DFT results

gaseous SiMe(OMe)2, name: dimethoxo(methyl)silicon
functional: PBE0-D3(BJ)//ωB97X-D3(BJ)
remark: not checked against measurements
first vertical ionization energy: 7.44 eV
AIE: 6.01 eV
EA_v: 0.35 eV
adiabatic electron affinity (AEA): 1.01 eV
anion vertical detachment energy: 1.75 eV

amorphous In-Zn oxide (In:Zn = 2:1), Zn atom (neighbours O at 2.05, 2.11, 2.13, 2.13 and 2.15 Å; nearest metal In at 2.92 Å; 2.95 Å from the defect) at interstitial H (charge +1; as a hydroxyl; nearest metals Zn at 2.7 Å, In at 2.7 Å, In at 2.9 Å, Zn at 3.0 Å and In at 3.2 Å)
functional: HSE06 on r2SCAN geometries
remark: such values missed their lab check; a learned potential made the glass
⁶⁷Zn C_Q: 16.1 MHz
quadrupole asymmetry parameter η: 0.30

amorphous Si3N4, reaction Si-N + HF → Si-F + H-N of one molecule with one Si-N bond, at one 1.75 Å bond picked as typical, with the attacked Si bonded to 4 N, and the leaving N to 3 Si at angles of 113° and 123° to the bond, in the product
functional: r2SCAN+rVV10
remark: a learned potential made the glass; other bonds change too; the molecule splits at another bond first; the attacked bond doesn't fully break
Si···N separation of the attacked centre and the leaving atom: 1.92 Å
Si···F separation of the attacked centre and the guest molecule's F: 1.79 Å
distance between the F of the molecule and the transferred H: 2.40 Å
r(leaving N···transferred H): 1.04 Å

gas-phase dissociative electron attachment e⁻ + Te(NMe2) → Te + NMe2⁻
functional: B2GP-PLYP-D3(BJ)//ωB97X-D3(BJ)
remark: not checked against measurements
reaction threshold energy from thermochemistry at 0 K: 1.44 eV

MoSi2 [I4/mmm], Sn on Mo's site
functional: r2SCAN
remark: not checked against measurements; may not be converged with the cell's size
formation energy relative to the most stable Sn site in the extreme Mo-rich limit, where a native defect has zero formation energy: 7.95 eV
formation energy relative to the most stable Sn site in the extreme Si-rich limit, where a native defect has zero formation energy: 0.00 eV
formation energy relative to the most stable Sn site, at the midpoint of the chemical potential range: 3.53 eV

the reaction CH3NH* → CH3* + NH* on Si-terminated C54-TiSi2(111)
functional: harmonic transition-state theory on r2SCAN+rVV10//rev-vdW-DF2
remark: the same calculation in rev-vdW-DF2 missed its lab check on barriers; a lower minimum than the products' lies just after the saddle
base-10 logarithm of the per-site reverse rate constant in s⁻¹ at 300 °C and unit coverages: -6.5

monoclinic ZrO2(001) with a bridging hydroxyl coverage of 7.5 OH/nm², reaction O-H* + Ti(OiPr)4 → O-Ti(OiPr)3* + iPrOH (first ligand exchange), 1.07 nm² slab cell
functional: r2SCAN+rVV10
remark: crowded by its periodic images
Bader charge of the reacting H atom at the transition state: 0.63 e
Bader charge of the reacting Ti atom at the transition state: 2.33 e

Sc7P3 [P63mc]
functional: RPBE//rev-vdW-DF2
remark: not checked against measurements
formation energy per atom (from solid Sc and black phosphorus): -0.95 eV/atom

Ru(0001) with 4.0×10¹⁴ cm⁻² F adsorbed on the terrace, etch step *RuO + *F → RuOF(g) (the Ru is an adatom, and takes F from the terrace), lateral cell area of 1.01 nm²
functional: RPBE//r2SCAN+rVV10
remark: not checked against measurements; its electronic state is in doubt; the open-shell product is less sure
reaction energy to the separated products: 3.17 eV

a-InGaZnO (In:Ga:Zn = 1:3:6), O atom (bonded to 1 Ga and 3 Zn; 2.89 Å from the defect) at an O vacancy (charge 0; the missing O was bonded to 1 Ga and 3 Zn; nearest metals Zn at 2.1 Å, Zn at 2.1 Å, Zn at 2.5 Å, Ga at 2.6 Å and Ga at 3.1 Å)
functional: r2SCAN
remark: such values missed their lab check; a learned potential made the glass
¹⁷O NMR quadrupolar coupling parameter C_Q: 3.65 MHz
quadrupole asymmetry parameter η: 0.84

cubic Y2O3, nitrogen-for-oxygen substitution, charge +3, spin 1, about C1 symmetry, nucleus: Y with 5 O at 2.12 to 2.28 Å and 1 N at 2.68 Å, 2.68 Å from the atom with the most spin
functional: PBEsol on HSE06 geometries
remark: this charge is never the stable one; the isotropic part lacks core polarization
isotropic part of the ⁸⁹Y hyperfine tensor: -1.69 MHz
A_dip(⁸⁹Y) (A∥ = A_iso + 2A_dip): -1.20 MHz

W_i within the layer of freestanding monolayer WSe2 (2H phase) under a biaxial compressive strain of 2%
functional: rev-vdW-DF2
remark: the same atoms are lower as another defect; not checked against measurements
binding energy of the free neutral atom to the sheet (positive if bound): 2.35 eV